Compound & System & Functional & Remark & Result \\
\hline
an extra Si atom in amorphous Ta50Si20N30 & relaxed from the largest voids, mean over sites & PBEsol on r²SCAN geometries & not checked against measurements; a learned potential made the glass; the glass settled further at some sites & solution energy (against bulk Si) 0.42 eV \\
the reaction Ru(acac)2* → Ru(CH3C(O)CC(CH3)O)(acac)* + H* on Al-terminated RuAl(100) & acac: acetylacetonate & optB88-vdW//rev-vdW-DF2 & this method puts whole depositions too far uphill & reaction energy (each species adsorbed separately) -0.09 eV \\